Simulation summary

Within PBEsol on HSE06 geometries, a substitutional tungsten impurity at the hafnium site (W<sub>Hf</sub>) in polar orthorhombic HfO<sub>2</sub> (space group Pca2<sub>1</sub>) (charge +1, spin 1/2, about C1 symmetry, nucleus: Hf with 7 O at 2.03 to 2.26 Å, 3.48 Å from the atom with the most spin) (remark: hardly checked against measurements for such a metal; the electron may be partly the host's own; the isotropic part lacks core polarization) is found to have a ¹⁷⁷Hf isotropic hyperfine parameter a<sub>iso</sub> of 8.96 MHz and a ¹⁷⁷Hf anisotropic hyperfine parameter b (A∥ = a + 2b) of 0.39 MHz.